Calculated properties

MgBr2·9H2O [C2/c] | r²SCAN+rVV10 shifted to the HSE06 gap | onset of direct absorption at 1 per μm 5.94 eV | theoretical onset above band gap 0.11 eV | onset of direct absorption at 10 per μm 6.66 eV | direct absorption at 589 nm 0.00 per μm | efficiency of an ideal solar cell 0.5 μm thick by direct absorption 0.0 %
InAsO3 [Pnma] | r²SCAN shifted to the HSE06 gap | onset of direct absorption at 1 per μm 3.93 eV | theoretical onset above band gap 0.60 eV | onset of direct absorption at 10 per μm 4.31 eV | direct absorption at 589 nm 0.00 per μm | efficiency of an ideal solar cell 0.5 μm thick by direct absorption 0.4 %
C9H15NO3 [P21] | r²SCAN+rVV10 shifted to the HSE06 gap | onset of direct absorption at 1 per μm 5.97 eV | theoretical onset above band gap 0.04 eV | onset of direct absorption at 10 per μm 6.19 eV | direct absorption at 589 nm 0.00 per μm | efficiency of an ideal solar cell 0.5 μm thick by direct absorption 0.0 %
C14H28Li4O20 [P-1] | r²SCAN+rVV10 shifted to the HSE06 gap | onset of direct absorption at 1 per μm 3.75 eV | theoretical onset above band gap 0.01 eV | onset of direct absorption at 10 per μm 3.75 eV | direct absorption at 589 nm 0.00 per μm | efficiency of an ideal solar cell 0.5 μm thick by direct absorption 0.3 %
AlSCl [Pca2_1] | r²SCAN+rVV10 shifted to the HSE06 gap | onset of direct absorption at 1 per μm 5.80 eV | theoretical onset above band gap 0.15 eV | onset of direct absorption at 10 per μm 5.95 eV | direct absorption at 589 nm 0.00 per μm | efficiency of an ideal solar cell 0.5 μm thick by direct absorption 0.0 %
ordered Cs0.625Rb0.375Br [R-3m] | r²SCAN+rVV10 shifted to the HSE06 gap | onset of direct absorption at 1 per μm 5.54 eV | theoretical onset above band gap 0.04 eV | onset of direct absorption at 10 per μm 6.23 eV | direct absorption at 589 nm 0.00 per μm | efficiency of an ideal solar cell 0.5 μm thick by direct absorption 0.0 %
Tl2CdNp3O12 [C2/m] | r²SCAN shifted to the HSE06 gap | onset of direct absorption at 1 per μm 2.91 eV | theoretical onset above band gap 0.06 eV | onset of direct absorption at 10 per μm 4.23 eV | direct absorption at 589 nm 0.00 per μm | efficiency of an ideal solar cell 0.5 μm thick by direct absorption 1.4 %
CaSnO3 [R-3] | r²SCAN shifted to the HSE06 gap | onset of direct absorption at 1 per μm 5.07 eV | theoretical onset above band gap 0.27 eV | onset of direct absorption at 10 per μm 5.53 eV | direct absorption at 589 nm 0.00 per μm | efficiency of an ideal solar cell 0.5 μm thick by direct absorption 0.0 %